Simulation summary

Calculations on a neutral Ta vacancy in TaNb₁₅ (Cmmm, No. 65) (Ta-rich regime) with r²SCAN yield a unrelaxed formation energy of 3.13 eV and a change of net moment of 0.0 μB.
With HSE, we obtain for Al on Hf's site next to Sr on Hf's site in HfO2 (Pca21) (remark: the host may rearrange around Al_Hf–Sr_Hf(0)) a binding energy (positive if they attract) (Al_Hf(0) + Sr_Hf(0) → Al_Hf–Sr_Hf(0)) of 1.26 eV.